First-principles data

rev-vdW-DF2 run on Ni(PF3)4 adsorbed on Si-terminated NiSi2(111) finished: zero-point energy change on adsorption (ΔZPE) = 0.01 eV, Bader charge on the adsorbate (net) = -0.10 e, ΔΦ (after minus before adsorption) at one adsorbate per 1.54 nm² = -0.03 eV, highest unscaled harmonic adsorbate frequency ω_max = 895 1/cm
rev-vdW-DF2 run on NH3 adsorbed on the Co(0001) surface finished: zero-point energy change on adsorption (ΔZPE) = 0.1 eV, Bader charge on the adsorbate (net) = 0.10 e, ΔΦ (after minus before adsorption) at one adsorbate per 0.85 nm² = -1.03 eV, highest unscaled harmonic adsorbate frequency ω_max = 3427 1/cm
rev-vdW-DF2 run on CH3CH2CHCH2 adsorbed on the Rh(211) surface finished: zero-point energy change on adsorption (ΔZPE) = -0.02 eV, Bader charge on the adsorbate (net) = -0.07 e, ΔΦ (after minus before adsorption) at one adsorbate per 1.07 nm² = -0.79 eV, highest unscaled harmonic adsorbate frequency ω_max = 3041 1/cm
rev-vdW-DF2 run on SiCl3OCH(CH2N(CH3)2)(CH3)* on Ni-terminated δ-Ni2Si(100) (b < a < c setting) finished: zero-point energy change on adsorption (ΔZPE) = 0.03 eV, Bader charge on the adsorbate (net) = 0.03 e, ΔΦ (after minus before adsorption) at one adsorbate per 1.57 nm² = -0.70 eV, highest unscaled harmonic adsorbate frequency ω_max = 3056 1/cm
rev-vdW-DF2 run on MoO2Cl2 adsorbed on the Mo(321) surface (remark: some starts fell apart, so it may be short-lived) finished: zero-point energy change on adsorption (ΔZPE) = 0 eV, Bader charge on the adsorbate (net) = -2.26 e, ΔΦ (after minus before adsorption) at one adsorbate per 1.11 nm² = 0.22 eV, highest unscaled harmonic adsorbate frequency ω_max = 529 1/cm
rev-vdW-DF2 run on N(CH3)3 adsorbed on the Ni(111) surface finished: zero-point energy change on adsorption (ΔZPE) = 0.05 eV, Bader charge on the adsorbate (net) = 0.09 e, ΔΦ (after minus before adsorption) at one adsorbate per 0.85 nm² = -1.32 eV, highest unscaled harmonic adsorbate frequency ω_max = 2999 1/cm
rev-vdW-DF2 run on surface-bound C2H6 on aluminum-terminated Al3Ti(110) finished: zero-point energy change on adsorption (ΔZPE) = 0.01 eV, Bader charge on the adsorbate (net) = -0.05 e, ΔΦ (after minus before adsorption) at one adsorbate per 1.4 nm² = -0.05 eV, highest unscaled harmonic adsorbate frequency ω_max = 3007 1/cm
rev-vdW-DF2 run on SiH3CH3 adsorbed on Si-terminated tetragonal MoSi2(112) finished: zero-point energy change on adsorption (ΔZPE) = 0.01 eV, Bader charge on the adsorbate (net) = -0.03 e, ΔΦ (after minus before adsorption) at one adsorbate per 1.24 nm² = -0.08 eV, highest unscaled harmonic adsorbate frequency ω_max = 3021 1/cm
rev-vdW-DF2 run on CH3C(CH2)NH2 adsorbed on Si-terminated CoSi2(111) finished: zero-point energy change on adsorption (ΔZPE) = 0.05 eV, Bader charge on the adsorbate (net) = 0.06 e, ΔΦ (after minus before adsorption) at one adsorbate per 1.12 nm² = -1.38 eV, highest unscaled harmonic adsorbate frequency ω_max = 3498 1/cm
rev-vdW-DF2 run on Sc(Me-amd)Cp2 adsorbed on Al/Sc-terminated Al3Sc(111), Me-amd: N,N'-dimethylacetamidinate finished: zero-point energy change on adsorption (ΔZPE) = 0.04 eV, Bader charge on the adsorbate (net) = -0.10 e, ΔΦ (after minus before adsorption) at one adsorbate per 2.03 nm² = -0.85 eV, highest unscaled harmonic adsorbate frequency ω_max = 3150 1/cm
rev-vdW-DF2 run on Mo(CO)6 adsorbed on Mo/N-terminated β-Mo2N(001) finished: zero-point energy change on adsorption (ΔZPE) = -0.05 eV, Bader charge on the adsorbate (net) = -2.54 e, ΔΦ (after minus before adsorption) at one adsorbate per 1.62 nm² = 0.69 eV, highest unscaled harmonic adsorbate frequency ω_max = 2014 1/cm
rev-vdW-DF2 run on CH3Cl adsorbate on IrSi(011) with Si termination, indexed with axes b < a < c finished: zero-point energy change on adsorption (ΔZPE) = 0.02 eV, Bader charge on the adsorbate (net) = 0.04 e, ΔΦ (after minus before adsorption) at one adsorbate per 1.57 nm² = -0.44 eV, highest unscaled harmonic adsorbate frequency ω_max = 3091 1/cm
rev-vdW-DF2 run on surface-bound SiBr2Cl2 on silicon-terminated NbSi2(10-12) finished: zero-point energy change on adsorption (ΔZPE) = 0.02 eV, Bader charge on the adsorbate (net) = -0.04 e, ΔΦ (after minus before adsorption) at one adsorbate per 1.53 nm² = -0.09 eV, highest unscaled harmonic adsorbate frequency ω_max = 579 1/cm
rev-vdW-DF2 run on CH3NH2 on Si-terminated MnP-type RhSi(011), axes b < a < c finished: zero-point energy change on adsorption (ΔZPE) = 0.09 eV, Bader charge on the adsorbate (net) = 0.00 e, ΔΦ (after minus before adsorption) at one adsorbate per 1.58 nm² = -0.83 eV, highest unscaled harmonic adsorbate frequency ω_max = 3367 1/cm
rev-vdW-DF2 run on AlH2[CH3C(NCH3)2] adsorbed on Al/Ir-terminated IrAl(110), Me-amd: N,N'-dimethylacetamidinate (remark: a bond is so stretched that an adsorbate may be little more than its pieces) finished: zero-point energy change on adsorption (ΔZPE) = 0.03 eV, Bader charge on the adsorbate (net) = 0.96 e, ΔΦ (after minus before adsorption) at one adsorbate per 1.02 nm² = -1.86 eV, highest unscaled harmonic adsorbate frequency ω_max = 3059 1/cm
rev-vdW-DF2 run on SiH3OCH(CH2N(CH3)2)(CH3) on Ni/Si-terminated NiSi(111) (remark: some starts fell apart, so it may be short-lived) finished: zero-point energy change on adsorption (ΔZPE) = 0.04 eV, Bader charge on the adsorbate (net) = -0.04 e, ΔΦ (after minus before adsorption) at one adsorbate per 1.16 nm² = -1.49 eV, highest unscaled harmonic adsorbate frequency ω_max = 3037 1/cm